DFT results

Task: estimate the mBEEF result for a (1 0 0)-oriented surface of SrGaN (P4/nmm) (t_film = 9.4 Å).
Answer: DOS near EF (about ±0.2 eV) 0.254 states/eV per atom

Q: What does r²SCAN+SOC give for the (100) surface of SrAu5Zn (I-4m2) (10.7 Å film)?
A: The calculated bandgap energy is 0.00 eV.

Task: estimate the r2SCAN meta-GGA result for Sb_S (next to 3 Cd and 1 Mg) in MgCdSSe (P3m1) (site fraction 1/8).
Answer: substitutional energy 3.12 eV

Task: estimate the SevenNet-l3i5 (machine-learned potential) result for Pb_Ga in B2 CoGa (site fraction 1/16).
Answer: substitutional energy 2.36 eV

Q: What does r²SCAN+D3(BJ) give for W substituting for Mo in TaMoS3Te (P2/m) (1 in 4)?
A: The DOS near EF (about ±0.4 eV) is 0.443 states/eV per atom.

Q: What does rSCAN give for the (001) surface of rock-salt GaP (Fm-3m) (10.2 Å film)?
A: The WF is 4.89 eV.
In experiments on GaP (F-43m), the work function is 4.7 eV.

Q: What does PBEsol+DMFT give for Nb_Ta (site 2 of 2) in 6R-TaS₂ (12.5% Nb doping)?
A: The largest screened d-shell local moment in the paramagnetic phase is 0.212 Bohr magnetons and the maximum instantaneous local moment of a d shell is 1.701 Bohr magnetons.

Task: estimate the AM05 result for Ruddlesden–Popper Sr3Ti2O7 (I4/mmm).
Answer: calculated largest spacing between adjacent energy levels near the Fermi level 1.920 eV and calculated electronic gap between occupied and empty levels 1.920 eV
Experimentally, it has a band gap of 3.2 eV (layered perovskite).

Task: estimate the r2SCAN meta-GGA result for neutral V_As (site 1 of 2) in Ga₆NP₃As₂ (Pm) (24 atoms per supercell).
Answer: average outward displacement of the defect's nearest neighbors -0.128 Å and largest displacement magnitude among host-lattice atoms 0.395 Å

Q: What does mBEEF give for Zr_Ca in CaAg₂ (Imma) (site fraction 1/8)?
A: The DOS near EF (about ±0.4 eV) is 0.514 states/eV per atom.

Task: estimate the TM result for neutral V_Y (next to 3 Te) in Y₇Au₂Te₂ (Imm2) (33 atoms per supercell).
Answer: DOS near EF (about ±0.4 eV) 1.001 states/eV per atom

Task: estimate the vdW-DF-cx result for TiSi (Cmmm).
Answer: DOS near EF (about ±0.4 eV) 0.614 states/eV per atom

Task: estimate the DFT (PBEsol) result for Zr_La in LaRuAsO (P4/nmm) (25% Zr doping).
Answer: DOS near EF (about ±0.4 eV) 0.261 states/eV per atom

Q: What does HSE06 hybrid DFT give for Sc_Zr in Hf₂ZrC₂ (R3̄m) (site fraction 1/7)?
A: The DOS near EF (about ±0.4 eV) is 0.387 states/eV per atom.

Task: estimate the r2SCAN meta-GGA result for Lu_In in chalcopyrite CuInS₂ (site fraction 1/8).
Answer: substitutional energy -2.84 eV

Task: estimate the r2SCAN meta-GGA result for Al_In (site 4 of 5) in In₇GaP₆Sb₂ (Cm) (site fraction 1/14).
Answer: unit-cell edge length a 8.478 Å, b-axis length 8.467 Å, lattice parameter c 11.92 Å, ⟨d⟩ from the doped site to its 4 NNs 2.474 Å and change in average atomic volume -1.380 %

Q: What does r2SCAN meta-GGA give for BaNiO₃ (P6₃mc) (remark: doubtful)?
A: The calculated Eg^dir is 1.729 eV.

Q: What does HSE06 hybrid DFT give for the (001) surface of RbAu2AsS4 (I222) (8.6 Å film)?
A: The surface energy per unit area is 0.09 J/m^2.

Q: What does MACE-MPA-0+D3(BJ) (machine-learned potential) give for YAuO₂ (P6₃/mmc)?
A: The cell volume per atom is 16.7 Å^3/atom.

Q: What does SevenNet-l3i5 (machine-learned potential) give for Cr_W (next to 6 S) in WMoS₂Se₂ (P6̄m2) (site fraction 1/6) (remark: doubtful: it includes the strain energy of another functional's geometry)?
A: The substitutional energy is 0.91 eV.

Task: estimate the optB86b-vdW result for the (100) surface of YTaAl (P4/nmm) (6.1 Å film) (remark: doubtful: it includes the strain energy of another functional's geometry).
Answer: surface energy per unit area 1.86 J/m^2

Task: estimate the HSE06 hybrid DFT result for a neutral Si vacancy in ZrPtSi (P63mc) (36-atom cell).
Answer: DOS near EF (about ±0.4 eV) 0.200 states/eV per atom

Q: What does DFT-LDA give for a (1 0 0)-oriented surface of ZrMnPt₂ (I4/mmm) (t_film = 6.0 Å)?
A: The DOS near EF (about ±0.2 eV) is 1.005 states/eV per atom, the spin polarisation near the Fermi level is -19.46 % and the maximum spin magnetic moment on a single atom is 4.261 Bohr magnetons.

Task: estimate the HSEsol result for a (0 1 0)-oriented surface of MgCd₂Se₃ (Imm2) (t_film = 12.8 Å).
Answer: calculated bandgap energy 2.43 eV